Simulation summary

amorphous SiO2 with a monoclinic HfO2(001) overlayer, O atom (bonded to 2 Si at 1.62 to 1.65 Å with an angle of 119°; 5.2 Å from the defect's centre; 1.2 Å into the amorphous SiO2 from the interface) at an O vacancy (charge -2; 2.5 Å into the monoclinic HfO2 from the interface) in a stack; HSE06 ΔSCF (remark: atoms' shifts narrowly missed their lab check; one small model of the interface; includes this model's interface dipole); ΔE_B(O 1s) relative to the average inside defect-free monoclinic HfO2: 0.82 eV
A-type lanthanum oxide, Zr–vacancy defect pair (ZrLa–VLa), charge -2, atom: O with 3 La at 2.29 to 2.33 Å, 2.5 Å from the defect; HSE06 ΔSCF on r²SCAN geometries (remark: such values missed their lab check); O 1s BE shift referenced to the same crystallographic site in the pristine host: -0.64 eV; O 1s core-level binding energy shift relative to the average over O sites in the perfect crystal: -0.51 eV
fluorinated bixbyite Y2O3(111) with a bridging fluorine density of 3.1 × 10¹⁴ cm⁻², O atom (in C5H7O2; bonded to C, and to 2 Y of the surface) of reacted acetylacetone (enol) (split into C5H7O2 (on Y) and H (on O)), surface coverage 0.52 nm⁻²; r²SCAN ΔSCF on r²SCAN+rVV10 geometries (remark: not checked against measurements; other products may be lower); ΔBE(O 1s) relative to gas-phase acacH (O bonded to C): -0.71 eV; initial-state part of the O 1s shift (relative to O bonded to C in gaseous Hacac): 0.62 eV; final-state (screening) contribution to the O 1s core-level binding-energy shift relative to O bonded to C in gaseous Hacac: -1.33 eV
a-In-Zn-O (cation ratio In:Zn = 2:1), O atom (neighbours In at 2.10 Å (which has 5 O), In at 2.11 Å (3 O), In at 2.29 Å (6 O); 2.41 Å from the defect) at an O vacancy (charge 0; the missing O was bonded to 4 In; nearest metals In at 1.7 Å, In at 2.4 Å, In at 2.5 Å, In at 2.8 Å and Zn at 3.7 Å); HSE06 ΔSCF on r²SCAN geometries (remark: not checked against measurements; a learned potential made the glass; includes a lasting rearrangement of the glass); XPS chemical shift ΔE_b of the O 1s level relative to its mean in the defect-free film: -0.52 eV
amorphous Al2O3 film on amorphous InGaZnO4, O atom (bonded to 3 Al at 1.79 to 1.82 Å; 4.4 Å from the defect's centre; 0.8 Å into the amorphous Al2O3 from the interface) at an O vacancy (charge 0; 5.1 Å into the amorphous Al2O3 from the interface) in a stack; HSE06 ΔSCF (remark: atoms' shifts narrowly missed their lab check; one small model of the interface); E_B − ⟨E_B⟩ for O 1s (average taken inside the amorphous Al2O3 without the defect): 0.10 eV
amorphous 1:4:1 indium-gallium-zinc oxide, O atom (neighbours In at 2.08 Å (which has 5 O), In at 2.12 Å (5 O), In at 2.12 Å (6 O); 2.32 Å from the defect) at an O vacancy (charge +2; the missing O was bonded to 3 In and 1 Ga; nearest metals In at 2.4 Å, In at 2.5 Å, In at 2.5 Å, Ga at 2.5 Å and Ga at 3.2 Å); r²SCAN ΔSCF (remark: not checked against measurements; a learned potential made the glass; includes a lasting rearrangement of the glass; without the cell's charged background, about 0.2 eV higher per unit of positive charge); XPS chemical shift ΔE_b of the O 1s level relative to its mean in the defect-free film: -0.08 eV
SiO2-covered Si(001), O atom (bonded to 2 Si at 1.62 to 1.65 Å with an angle of 137°; 2.3 Å from the defect's centre; 1.9 Å into the amorphous SiO2 from the interface) at a Si dangling bond (backed by three O) with added Br (charge 0; 2.9 Å into the amorphous SiO2 from the interface) in a stack; HSE06 ΔSCF (remark: atoms' shifts narrowly missed their lab check; one small model of the interface); E_B − ⟨E_B⟩ for O 1s (average taken inside the amorphous SiO2 without the defect): -0.36 eV
a-In-Ga-O (cation ratio In:Ga = 2:1), random atom, in the absence of defects; LAK ΔSCF on r²SCAN geometries (remark: not checked against measurements; a learned potential made the glass); average O 1s binding energy shift of 64 sites with respect to the O average in the defect-free film: 0.03 eV; O 1s core-level binding energy shift relative to the O average in the defect-free film (minimum over 64 sites): -0.72 eV; highest O 1s core-level shift among 64 sites, relative to the mean O 1s binding energy of the defect-free film: 1.06 eV; O 1s ΔBE spread (1σ over 64 sites): 0.42 eV; O 1s core-level binding energy shift relative to the O average in the defect-free film, averaged over the 10 sites bonded to 2 In and 1 Ga: -0.18 eV; O 1s core-level binding energy shift relative to the O average in the defect-free film, averaged over the 10 sites bonded to 2 In and 2 Ga: 0.50 eV
a-In-Zn-O (cation ratio In:Zn = 5:1), O atom (of a hydroxyl; neighbours In at 2.09 Å (which has 5 O), In at 2.16 Å (6 O); H at 0.978 Å; 0.98 Å from the defect) at an O vacancy holding two H (charge +2; as one H on metal and a hydroxyl; the missing O was bonded to 2 In and 1 Zn; nearest metals Zn at 1.8 Å, In at 2.2 Å, In at 2.5 Å, In at 3.4 Å and In at 3.4 Å); HSE06 ΔSCF on r²SCAN geometries (remark: a learned potential made the glass; without the cell's charged background, about 0.2 eV higher per unit of positive charge); XPS chemical shift ΔE_b of the O 1s level relative to its mean in the defect-free film: 1.74 eV
amorphous HfO2 on amorphous Al2O3, O atom (bonded to 4 Hf at 2.13 to 2.30 Å; 3.4 Å from the defect's centre; 1.4 Å into the amorphous HfO2 from the interface) at interstitial H (charge +1; 1.9 Å into the amorphous HfO2 from the interface) in a stack; r²SCAN ΔSCF on HSE06 geometries (remark: atoms' shifts narrowly missed their lab check; one small model of the interface; includes a wider rearrangement of the stack); E_B(O 1s, with defect) − E_B(O 1s, same atom without defect): 0.36 eV
β-Si3N4 (0001) surface without adsorbates, O atom (bonded to C and Ti, and to Si of the surface; one of 2 alike) of intact adsorbed Ti(OiPr)4, surface coverage 0.67 nm⁻²; HSE06 ΔSCF on r²SCAN+rVV10 geometries (remark: not checked against measurements; the surface is metastable, as it has a lower form); ΔBE of O 1s with respect to O bonded to C and Ti in isolated gas-phase titanium tetraisopropoxide: 2.05 eV
hydroxylated α-cristobalite SiO2(101) (single silanols, 4.9 OH/nm²), O atom (bonded to C and Al) of intact adsorbed Al(OEt)3, surface coverage 0.61 nm⁻²; PBEsol ΔSCF on r²SCAN+rVV10 geometries (remark: not checked against measurements); core-level O 1s binding-energy shift (relative to O bonded to C and Al in gaseous Al(OEt)3): -0.66 eV
amorphous Al2O3 film on amorphous SiO2, O atom (bonded to 2 Al at 1.68 to 1.70 Å with an angle of 164°; 3.0 Å from the defect's centre; 4.8 Å into the amorphous Al2O3 from the interface) at an O vacancy with added 2 H (charge 0; 2.2 Å into the amorphous Al2O3 from the interface) in a stack; r²SCAN ΔSCF on HSE06 geometries (remark: atoms' shifts narrowly missed their lab check; one small model of the interface); E_B − ⟨E_B⟩ for O 1s (average taken inside the amorphous Al2O3 without the defect): -1.23 eV
amorphous Al2O3 film on amorphous In3GaZn2O8, O atom (bonded to 1 N at 1.39 Å and 2 Ga at 1.92 to 2.02 Å; bonded to the added N; 1.9 Å into the amorphous In3GaZn2O8 from the interface) at an O vacancy with added NH (charge +6; 0.6 Å into the amorphous In3GaZn2O8 from the interface) in a stack; HSE06 ΔSCF (remark: atoms' shifts narrowly missed their lab check; one small model of the interface; includes a wider rearrangement of the stack; an unsure alignment; atoms move off their sites; the passivant doesn't stay bonded at the defect); E_B(O 1s, with defect) − E_B(O 1s, same atom without defect): 4.16 eV
α-SnO (P4/nmm), Na on Sn's site next to a vacancy of O, charge +1, atom: O with 3 Sn at 2.13 to 2.18 Å and 1 Na at 2.27 Å, 2.3 Å from the defect; r²SCAN ΔSCF (remark: such values missed their lab check); change in oxygen 1s binding energy from its perfect-crystal value: -0.05 eV; initial-state term of ΔE_B(O 1s) (defective minus perfect crystal): -0.23 eV; screening contribution to the O 1s binding-energy shift with respect to the pristine crystal: 0.18 eV
bare a-Al2O3, O atom (bonded to H and C, and to Al of the surface) of intact adsorbed acetylacetone (enol), surface coverage 0.90 nm⁻²; r²SCAN ΔSCF on r²SCAN+rVV10 geometries (remark: not checked against measurements; one small patch, and a learned potential made the glass; at best metastable, as a reacted form is lower); ΔBE of O 1s with respect to O bonded to H and C in isolated gas-phase acetylacetone: 0.59 eV; initial-state part of the O 1s shift (relative to O bonded to H and C in gaseous Hacac): 1.40 eV; final-state (screening) part of the O 1s shift (relative to O bonded to H and C in gaseous Hacac): -0.81 eV